| crystal | space group | system | functional | ΔV/V [%] |
|---|---|---|---|---|
| Pb2Se3Sn | #139 | P = 1 GPa | DFT (PBEsol) | -1.746 |
| Cu3Pd3Sn2 | #166 | P = 16 GPa | DFT (r2SCAN) | -8.252 |